Ta3NbN4O4 [Cm] / DFT-PBEsol / formation energy referenced to the C2/m phases of TaNO and NbNO: 3.791 meV/atom